DFT results

bilayer of GaSe-type In2SeTe (Se-In-In-Te from the bottom) with its upper layer shifted 7/12 of the cell's long diagonal from AbbA AccA stacking, sites lettered from the bottom, anions in capitals, AbbA BaaB is at 1/3 by r²SCAN+rVV10 (remark: not checked against measurements) => ΔE w.r.t. AbbA BaaB stacking 11.25 meV per unit cell, interlayer separation measured between the facing planes of atoms 3.309 Å, ΔV (top vacuum − bottom vacuum) 515.2 mV
bilayer of GaSe-type GaInS2 (S-In-Ga-S from the bottom) on GaSe in AbbA CbbC stacking, stacking order: bottom → top, anions: uppercase, in-plane lattices: strained to match by HSE06-D3(BJ) on r²SCAN+rVV10 geometries (remark: not checked against measurements; sensitive to the layer spacing, which this method didn't relax) => ΔE w.r.t. AbbA BaaB stacking -0.98 meV per unit cell